{"compound": "Fe₆Ni₂AsP₃", "space_group": "Pm", "method": "DFT (PBEsol)", "mean distance from P to its 9 nearest neighbours [Å]": 2.317, "mean distance from As to its 9 nearest neighbours [Å]": 2.405}